- HgZn4STe4 (space group R3m): r2SCAN (remark: doubtful: the gap is so narrow that the bands may be inverted) electron effective mass 0.08 m_e
- ordered CdS0.75Te0.25 (space group Pm): PBEsol electron effective mass 0.09 m_e
- BeHgCdSe3 (space group Imm2): rSCAN electron effective mass 0.10 m_e
- KLaSe2 (space group P63/mmc): WC electron effective mass 0.70 m_e